Compound	Space group	Case	experiment	Method	Result
BrCl3W	C2/m, no. 12	-	-	MACE-MPA-0+D3(BJ) (machine-learned potential)	volume 23.7 Å³ per atom
WTaMoCo5	Cm	-	-	r²SCAN	density of states within about 0.2 eV of the Fermi level 0.942 states/eV per atom; shear modulus (Hill average) 87.44 GPa; Young's modulus (Hill average) 237.3 GPa; Poisson's ratio (Hill average) 0.357; longitudinal speed of sound in a polycrystal 5.544 km/s; transverse speed of sound in a polycrystal 2.616 km/s
VZnGa2	I-4m2	+1.2% uniaxial strain along [001]	-	PBEsol+DMFT	largest lasting moment of a d shell in the paramagnet 0.474 μB; largest instantaneous moment of a d shell 1.998 μB; mass enhancement of the quasiparticles 1.454
CsPbSb	P6_3mc, no. 186	-	-	GGA-PBEsol	lowest optical phonon at the zone centre (negative if imaginary) 25.65 cm⁻¹
ZnS2C2Se6F6	R-3	at 2 GPa	-	rev-vdW-DF2	computed band gap 0.00 eV
C4H6Cl10Si4	P-1, no. 2	-	-	rVV10	hole mass (harmonic mean over directions) 1.797 m_e
MgO3Si post-perovskite	Cmcm, no. 63	+2.4% uniaxial deformation along [100]	unstrained MgO3Si (enstatite, Pbca): band gap = 8.8 eV (300 K, normal-incidence specular reflectance)	DD-RSH-CAM	computed band gap 8.61 eV
Al4As2CdP2S	Pm, no. 6	-	-	r²SCAN	volume 22.2 Å³ per atom